- ZnGaInO4 (space group P2/m), Ga vacancy defect paired with an O vacancy defect, with its cations ordered, in its lowest form at each charge: HSE06 (remark: not checked against measurements) transition level ε(0/1-) measured from the VBM 1.15 eV, pressure coefficient of the (0/-1) charge transition level with respect to the valence band edge -4 meV/GPa, d[EC − ε(0/-1)]/dP 27 meV/GPa
- alpha-quartz SiO2 (space group P3_221), Cu atom occupying a Si lattice site, net spin 3 μB at charge 0 and 2 μB at charge -1: HSE06 transition level ε(0/1-) measured from the VBM 1.96 eV, transition level ε(0/1-) measured down from the CBM 5.86 eV